We ran PBE on monoclinic CdHg5Se5S [Pm, No. 6] and found that its formation energy is -0.27 eV per atom. When zircon-type HfSiO4(110) surface (11.7 Å film) is calculated with PBE0@PBE, the calculated band gap is 7.04 eV. As measured, bulk HfSiO4 (amorphous) has a band gap of 6.0 eV. When trigonal CdGeN2 [P3m1, No. 156] is calculated with PBE (remark: doubtful), the density of states within about 0.4 eV of the Fermi level is 0.117 states/eV per atom. We ran PBE+D3(BJ) on trigonal ordered AlSe0.5S0.5 [P-3m1, No. 164] and found that its formation energy is -0.78 eV per atom.